DFT results

trigonal zinc germanium nitride (ZnGeN2) in P3m1, No. 156
functional: DFT-PBEsol
relative total energy (Pna21 phase taken as zero): 192.8 meV/atom

chalcopyrite magnesium silicon nitride
functional: DFT-PBE
remark: doubtful: it includes the strain energy of another functional's geometry
relative total energy (Pna21 phase taken as zero): 29.57 meV/atom